Compound, Symmetry, System, Theory, Remark, Result
bixbyite In2O3, Ia-3, "Si at the In position complexed with an O interstitial, lowest-energy structure taken separately for each charge", HSE06, not checked against measurements, "relaxation volume ΔV_rel of the +2 charge state, Fermi energy at the valence band edge -2.4 Å^3; relaxation volume for q = +2, E_F at the CBM 9.5 Å^3"
an adlayer of CH3C on Si-terminated NbSi2(10-12), -, 1.53 nm² cell, optB88-vdW//rev-vdW-DF2, not checked against measurements; the surface itself rearranges, "adsorbate formation energy averaged over the layer, 6.5 nm⁻², with chemical potentials set by CH4(g) and H2(g) 1.81 eV; adsorbate formation energy averaged over the layer, 7.8 nm⁻², with chemical potentials set by CH4(g) and H2(g) 1.92 eV; adsorbate formation energy averaged over the layer, 9.8 nm⁻², with chemical potentials set by CH4(g) and H2(g) 2.16 eV; adsorbate formation energy averaged over the layer, 10.4 nm⁻², with chemical potentials set by CH4(g) and H2(g) 2.33 eV"